First-principles data

Crystal & Symmetry & System & Method & Remark & E$_{form}$ [eV/atom] \\
\hline
Ga$_4$Al$_2$In$_2$Te$_3$SeS$_4$ & #8 & - & rev-vdW-DF2 & - & -0.55 \\
ScAuGa & P-62m & - & LDA & doubtful: it includes the strain energy of another functional's geometry & -0.80 \\
Al$_8$P$_5$As$_3$ & #8 & - & r2SCAN & - & -0.69 \\
Ir$_2$Bi$_2$TeS & #4 & - & PET-OMAD-S (machine-learned potential) & - & -0.21 \\
Ti2Ni3PdSi2Ge2 & C2 & - & PBEsol & - & -0.54 \\
Sr$_2$GaNbO$_6$ & #87 & - & N12 & doubtful: it includes the strain energy of another functional's geometry & -2.68 \\
MgCd3Ta4Cu16 & P-43m & - & r2SCAN & - & 0.14 \\
Al$_2$B$_4$SbPAs$_4$ & #8 & - & r2SCAN & - & -0.05 \\
In2AlGaNAs3 & Aem2 & - & r2SCAN & - & -0.37 \\
LaCeIr2Ga6 & Amm2 & - & r2SCAN & - & -0.71 \\
TaPt$_2$ & #71 & - & vdW-DF-cx & doubtful: it includes the strain energy of another functional's geometry & -0.77 \\
La3PuBr12 & P-6 & - & BEEF-vdW & doubtful: it includes the strain energy of another functional's geometry & -2.10 \\
La5Nb2O12 & C2/m & - & BEEF-vdW & doubtful: it includes the strain energy of another functional's geometry & -3.34 \\
Ru4SiGe & Pmn21 & - & r2SCAN & - & -0.24 \\
Al$_3$GaGe$_4$Se$_4$ & #6 & - & rVV10 & - & -0.46 \\
Hf$_2$ZrTiSe$_8$ & #3 & isolated sheet, 1 layer & LDA & doubtful: it includes the strain energy of another functional's geometry & -1.26 \\
Rb2NaAs & P63/mmc & - & OFR2 & doubtful: it includes the strain energy of another functional's geometry & -0.39 \\
ScAu$_3$ & #59 & - & LDA & doubtful: it includes the strain energy of another functional's geometry & -0.71 \\
ScHfIrCu & #216 & - & r2SCAN & - & -0.69 \\
Ga4AlAsSb4 & R3m & - & HSE06 & - & -0.28 \\
TaRh$_3$ & #166 & - & PET-MAD-S 1.6 (machine-learned potential) & - & -0.65 \\
SnZn2HgS4 & P-42m & - & r2SCAN+rVV10 & doubtful: it includes the strain energy of another functional's geometry & -0.53 \\
Ga$_2$STe$_2$ & #44 & - & SG4 & doubtful: it includes the strain energy of another functional's geometry & -0.34 \\
Sr$_2$Al$_3$ & #63 & - & HSE06 & - & -0.22 \\